DFT results

clean surface of InGaZnO4 in the amorphous phase, C atom (bonded to 2 H, C and Zn) of intact adsorbed ZnEt2, adsorbed at an areal density of 0.86/nm²
functional: HSE06 ΔSCF on r2SCAN+rVV10 geometries
remark: not checked against measurements; one small patch, and a learned potential made the glass; at best metastable, as a reacted form is lower
core-level C 1s binding-energy shift (relative to C bonded to 2 H, C and Zn in gaseous ZnEt2): -0.15 eV

bare (100)-oriented silicon surface with asymmetric dimers in a primitive (2×2) pattern, C atom (bonded to 2 H, C and Al; C-C 1.53 Å, C-Al 1.99 Å; one of 2 alike) of intact adsorbed AlEt3, adsorbed at an areal density of 0.85/nm²
functional: r2SCAN ΔSCF on r2SCAN+rVV10 geometries
remark: not checked against measurements; at best metastable, as a reacted form is lower
core-level C 1s binding-energy shift (relative to C bonded to 2 H, C and Al in gaseous AlEt3): -1.43 eV
initial-state part of the C 1s shift (relative to C bonded to 2 H, C and Al in gaseous AlEt3): 0.13 eV
final-state (screening) part of the C 1s shift (relative to C bonded to 2 H, C and Al in gaseous AlEt3): -1.56 eV

amorphous SiO2 with a surface OH density of 4.1 nm⁻², C atom (in a molecule with no bond to the surface; bonded to 3 H and C; one of 3 alike) of intact adsorbed tBuCOOH, adsorbed at an areal density of 0.69/nm²
functional: HSE06 ΔSCF on r2SCAN+rVV10 geometries
remark: not checked against measurements; one small patch, and a learned potential made the glass; the surface is metastable, as it has a lower form
core-level C 1s binding-energy shift (relative to C bonded to 3 H and C in gaseous tBuCOOH): -0.59 eV

O(2×1)/Mo(110) with threefold-hollow adsorption at θ_O = 0.5, C atom (bonded to H and 2 N) of intact adsorbed imidazole, adsorbed at an areal density of 0.89/nm²
functional: r2SCAN ΔSCF on r2SCAN+rVV10 geometries
remark: not checked against measurements; at best metastable, as a reacted form is lower
core-level C 1s binding-energy shift (relative to C bonded to H and 2 N in gaseous imidazole, after adding the adsorbate-free surface's work function): -0.54 eV
initial-state part of the C 1s shift (relative to C bonded to H and 2 N in gaseous imidazole, after adding the adsorbate-free surface's work function): 2.67 eV
final-state (screening) part of the C 1s shift (relative to C bonded to H and 2 N in gaseous imidazole, after adding the adsorbate-free surface's work function): -3.21 eV

Ir(111) with a quarter monolayer of O adsorbed at fcc hollows in a (2×2) pattern, C atom (bonded to O and Co; one of 6 alike) of intact adsorbed dicobalt hexacarbonyl tert-butylacetylene, adsorbed at an areal density of 0.98/nm²
functional: RPBE ΔSCF on r2SCAN+rVV10 geometries
remark: not checked against measurements; at best metastable, as a reacted form is lower
core-level C 1s binding-energy shift (relative to C bonded to O and Co in gaseous CCTBA, after adding the adsorbate-free surface's work function): -1.27 eV

amorphous HfO2 with a surface OH density of 6.7 nm⁻², C atom (bonded to 2 H, O and C) of intact adsorbed EtOH, adsorbed at an areal density of 0.84/nm²
functional: r2SCAN ΔSCF on r2SCAN+rVV10 geometries
remark: not checked against measurements; one small patch, and a learned potential made the glass
core-level C 1s binding-energy shift (relative to C bonded to 2 H, O and C in gaseous EtOH): -0.93 eV
initial-state part of the C 1s shift (relative to C bonded to 2 H, O and C in gaseous EtOH): 0.58 eV
final-state (screening) part of the C 1s shift (relative to C bonded to 2 H, O and C in gaseous EtOH): -1.51 eV

bare TiN(100), C atom (bonded to H and 2 C; one of 3 alike) of intact adsorbed (benzene)(1,3-cyclohexadiene)ruthenium, coverage 0.86 per nm²
functional: PBEsol ΔSCF on r2SCAN+rVV10 geometries
remark: not checked against measurements; partly dissociated, with a bond stretched by over 18%
core-level C 1s binding-energy shift (relative to C bonded to H, 2 C and Ru in gaseous Ru(C6H6)(chd), 1.42, 1.42 and 2.21 Å from its heavy neighbours, after adding the adsorbate-free surface's work function): -3.06 eV

bare RuAl (110) substrate, C atom (in C4H9S; bonded to 3 H and C) of reacted BuSH (split into C4H9S (on Ru) and H (on Ru)), adsorbed at an areal density of 1.00/nm²
functional: r2SCAN ΔSCF on r2SCAN+rVV10 geometries
remark: not checked against measurements; other products may be lower
core-level C 1s binding-energy shift (relative to C bonded to 3 H and C in gaseous BuSH, after adding the adsorbate-free surface's work function): -1.24 eV
initial-state part of the C 1s shift (relative to C bonded to 3 H and C in gaseous BuSH, after adding the adsorbate-free surface's work function): 0.67 eV
final-state (screening) part of the C 1s shift (relative to C bonded to 3 H and C in gaseous BuSH, after adding the adsorbate-free surface's work function): -1.91 eV

amorphous Al2O3 with a surface OH density of 7.2 nm⁻², C atom (bonded to 2 H and 2 C; one of 2 alike) of intact adsorbed BuNH2, adsorbed at an areal density of 0.90/nm²
functional: r2SCAN ΔSCF on r2SCAN+rVV10 geometries
remark: not checked against measurements; one small patch, and a learned potential made the glass; the surface is metastable, as it has a lower form
core-level C 1s binding-energy shift (relative to C bonded to 2 H and 2 C in gaseous BuNH2, 1.52 and 1.52 Å from its heavy neighbours): -0.21 eV
initial-state part of the C 1s shift (relative to C bonded to 2 H and 2 C in gaseous BuNH2, 1.52 and 1.52 Å from its heavy neighbours): 0.62 eV
final-state (screening) part of the C 1s shift (relative to C bonded to 2 H and 2 C in gaseous BuNH2, 1.52 and 1.52 Å from its heavy neighbours): -0.83 eV

clean Co(0001), C atom (in C4H4S; bonded to H and C, and to 3 Co of the surface) of reacted thiophene (rearranged), adsorbed at an areal density of 1.19/nm²
functional: r2SCAN ΔSCF on r2SCAN+rVV10 geometries
remark: not checked against measurements; other products may be lower
core-level C 1s binding-energy shift (relative to C bonded to H, C and S in gaseous thiophene, after adding the adsorbate-free surface's work function): -2.12 eV
initial-state part of the C 1s shift (relative to C bonded to H, C and S in gaseous thiophene, after adding the adsorbate-free surface's work function): 1.26 eV
final-state (screening) part of the C 1s shift (relative to C bonded to H, C and S in gaseous thiophene, after adding the adsorbate-free surface's work function): -3.38 eV

4H-SiC with SiO2 films on its polar faces (model 4), C atom (bonded to 3 Si at 1.78 to 1.79 Å; 0.0 Å from the defect's centre; 0.9 Å into the 4H-SiC from the interface at the C face (000-1) of 4H-SiC) at a C dangling bond (backed by three Si) (charge -1; 0.9 Å into the 4H-SiC from the interface at the C face (000-1) of 4H-SiC) in a stack
functional: HSE06 ΔSCF
remark: atoms' shifts narrowly missed their lab check; one small model of the interface
core-level C 1s binding-energy shift (relative to the same atom without the defect): -2.36 eV

HfZrO4 (space group Pc), C on O's site next to C on O's site, polar orthorhombic phase, Hf and Zr in alternate (001) planes, charge -2, on the O site with 2 Hf at 2.12 to 2.24 Å and 2 Zr at 2.15 to 2.26 Å and the O site with 2 Zr at 2.03 to 2.16 Å and 1 Hf at 2.13 Å, atom: C with 1 C at 1.52 Å, 3 Zr at 2.16 to 2.74 Å and 1 Hf at 2.24 Å, part of the defect
functional: HSE06 ΔSCF on r2SCAN geometries
remark: such values missed their lab check
core-level C 1s binding-energy shift (relative to C on O's site at charge -2): 1.85 eV

clean Cu(111), C atom (in C5H5; bonded to H and 2 C) of reacted MgCp2 (split into C5H5Mg (on Cu) and C5H5 (on Cu)), adsorbed at an areal density of 1.14/nm²
functional: RPBE ΔSCF on r2SCAN+rVV10 geometries
remark: not checked against measurements; other products may be lower
core-level C 1s binding-energy shift (relative to C bonded to H, 2 C and Mg in gaseous MgCp2, after adding the adsorbate-free surface's work function): -1.07 eV

Ru(0001) slab with an ordered (2×2) overlayer of O adatoms in threefold hcp positions (¼ monolayer), C atom (bonded to 2 H and 2 C; 1.5 Å above the adsorbate-free surface's top heavy atom) of intact adsorbed butanal, adsorbed at an areal density of 0.99/nm²
functional: r2SCAN ΔSCF on r2SCAN+rVV10 geometries
remark: not checked against measurements
core-level C 1s binding-energy shift (relative to C bonded to 2 H and 2 C in gaseous butanal, 1.52 and 1.52 Å from its heavy neighbours, after adding the adsorbate-free surface's work function): -1.41 eV
initial-state part of the C 1s shift (relative to C bonded to 2 H and 2 C in gaseous butanal, 1.52 and 1.52 Å from its heavy neighbours, after adding the adsorbate-free surface's work function): 1.35 eV
final-state (screening) part of the C 1s shift (relative to C bonded to 2 H and 2 C in gaseous butanal, 1.52 and 1.52 Å from its heavy neighbours, after adding the adsorbate-free surface's work function): -2.76 eV

bare CoSi2(111) slab whose topmost trilayer is Si–Co–Si, C atom (bonded to 2 O and C) of intact adsorbed EtCOOH, adsorbed at an areal density of 0.91/nm²
functional: RPBE ΔSCF on r2SCAN+rVV10 geometries
remark: not checked against measurements; at best metastable, as a reacted form is lower
core-level C 1s binding-energy shift (relative to C bonded to 2 O and C in gaseous EtCOOH, after adding the adsorbate-free surface's work function): -2.21 eV

pristine C54 TiSi2(001), C atom (bonded to H and 2 C; one of 2 alike) of intact adsorbed MgCp2, adsorbed at an areal density of 0.64/nm²
functional: RPBE ΔSCF on r2SCAN+rVV10 geometries
remark: not checked against measurements; the thin slab distorts; the surface is metastable, as it has a lower form; partly dissociated, with a bond stretched by over 18%
core-level C 1s binding-energy shift (relative to C bonded to H, 2 C and Mg in gaseous MgCp2, after adding the adsorbate-free surface's work function): -2.00 eV

adsorbate-free β-Si3N4(0001), C atom (in C5H7O2; bonded to 3 H and C; one of 2 alike) of reacted acetylacetone (enol) (split into C5H7O2 (on N and Si) and H (on N)), adsorbed at an areal density of 0.67/nm²
functional: PBEsol ΔSCF on r2SCAN+rVV10 geometries
remark: not checked against measurements; the surface is metastable, as it has a lower form; other products may be lower
core-level C 1s binding-energy shift (relative to C bonded to 3 H and C in gaseous Hacac, 1.49 Å from its heavy neighbour): -1.09 eV

bare NiAl (110) substrate, C atom (bonded to 3 H and N; one of 6 alike) of intact adsorbed HfCp(NMe2)3, adsorbed at an areal density of 1.08/nm²
functional: PBEsol ΔSCF on r2SCAN+rVV10 geometries
remark: not checked against measurements; the hole is probably overscreened in this small cell
core-level C 1s binding-energy shift (relative to C bonded to 3 H and N in gaseous HfCp(NMe2)3, after adding the adsorbate-free surface's work function): -0.22 eV

4H-SiC (space group P63mc), B on Si's site next to interstitial H, 4H polytype, charge 0, on the Si site with 4 C at 1.89 to 1.90 Å, atom: C with 1 H at 1.09 Å and 3 Si at 1.86 Å, 1.1 Å from the defect
functional: PBEsol ΔSCF on r2SCAN geometries
remark: such values missed their lab check; it made C-H's shift too negative; r2SCAN's shift here is over 25% off that measured for like bonds
core-level C 1s binding-energy shift (relative to the same site in the perfect crystal): 0.00 eV
core-level C 1s binding-energy shift (relative to the mean over C's sites in the perfect crystal): -0.02 eV